At the r2SCAN with HSE06's shift level, amorphous silicon-nitrogen-hydrogen (40 at.% Si, 50 at.% N and 10 at.% H, 2.869 g/cm3) (remark: a learned potential made the glass; this method failed a lab check: refractive index) shows a refractive index at 633 nm of 2.104.

According to r2SCAN+rVV10, amorphous AlSiO$_x$N$_y$ (Al:Si = 50:50, O:N = 62:38) (remark: a learned potential made the glass) has a density of 2.921 g/cm³, a Young's modulus of 167 GPa, a mean coordination of the cations of 4.09, a mean bond length of 1.754 Å and a formation energy of -2.29 eV/atom.